[r2SCAN meta-GGA] YIn in P4/mmm, tetragonal: ΔEf = -0.61 eV per atom
[r²SCAN+rVV10] Ag5Br6 in C2/m, monoclinic: ΔEf = -0.42 eV per atom
[r2SCAN meta-GGA] A15 W3Si in Pm-3n: ΔEf = -0.05 eV per atom
[r²SCAN+U] TiF3 (titanous fluoride) in Cmmm, orthorhombic: ΔEf = -3.66 eV per atom [lab value: TiF3 (R-3c): formation enthalpy = -1412.1 kJ/mol (298 K)]
[r²SCAN+U] cubic perovskite LaNiO3: ΔEf = -2.46 eV per atom
[r2SCAN meta-GGA] RbAsBrF3 in P-1, triclinic: ΔEf = -2.22 eV per atom
[r2SCAN meta-GGA] Mg8Zn2Sn in C2/m, monoclinic: ΔEf = -0.06 eV per atom
[r²SCAN+rVV10] C28H8F10S4 in P-1, triclinic: ΔEf = -0.31 eV per atom
[r2SCAN meta-GGA] YFeGe in I4/mmm, tetragonal: ΔEf = -0.53 eV per atom
[r²SCAN+U] Ba2YCo2F11 in P3_2, trigonal: ΔEf = -3.54 eV per atom
[r²SCAN+U] LiCrO2 (lithium chromite) in Fd-3m, cubic: ΔEf = -2.41 eV per atom
[r²SCAN+rVV10] CaAgTaS4 in Cmcm, orthorhombic: ΔEf = -1.21 eV per atom
[r2SCAN meta-GGA] PdCr6S8 in R-3, rhombohedral: ΔEf = -0.81 eV per atom
[r2SCAN meta-GGA] Ti6Ni5Zn in C2/m: ΔEf = -0.33 eV per atom
[r²SCAN+rVV10] Sc2SnPo4 in C2/m: ΔEf = -0.79 eV per atom
[r²SCAN+rVV10] Na3InPa2Te6 in C2/m, monoclinic: ΔEf = -0.98 eV per atom
[r²SCAN+U+rVV10] Ni(SO4)2 in C2/m, monoclinic: ΔEf = -1.10 eV per atom
[r2SCAN meta-GGA] Mg3Pd12In in P4/mmm, tetragonal: ΔEf = -0.46 eV per atom
[r2SCAN meta-GGA] ordered SrAg3Ga0.5Al0.5 in C2/m, monoclinic: ΔEf = -0.18 eV per atom
[r2SCAN meta-GGA] Sc3Ag2Zn in P4/mmm, tetragonal: ΔEf = -0.32 eV per atom
[r2SCAN meta-GGA] LiCu3ZrSe4 in P-43m, cubic: ΔEf = -0.83 eV per atom
[r2SCAN meta-GGA] LaAgAl2Si in I4mm: ΔEf = -0.49 eV per atom
[r2SCAN meta-GGA] YNi2RhGa4 in R-3m: ΔEf = -0.56 eV per atom
[r2SCAN meta-GGA] TbOsB2 in Pnma: ΔEf = -0.63 eV per atom
[r2SCAN meta-GGA] TlNpVO6 in C2, monoclinic: ΔEf = -2.48 eV per atom
[r²SCAN+rVV10] Rb2AgHg2Cl8 in C2/m, monoclinic: ΔEf = -1.28 eV per atom
[r2SCAN meta-GGA] La5Al2As in I4/mcm: ΔEf = -0.63 eV per atom
[r²SCAN+rVV10] Tl2AgPbBr6 in P2_1/c, monoclinic: ΔEf = -0.79 eV per atom
[r²SCAN+rVV10] Tl5Nb2Cl12 in C2/m, monoclinic: ΔEf = -1.35 eV per atom
[r2SCAN meta-GGA] CsBaRhO3 in C2/m, monoclinic: ΔEf = -1.73 eV per atom
[r2SCAN meta-GGA] SrFe2Ge2 in C2/m, monoclinic: ΔEf = -0.26 eV per atom
[r2SCAN meta-GGA] Hf6Zr2N in Fm-3m, cubic: ΔEf = -0.39 eV per atom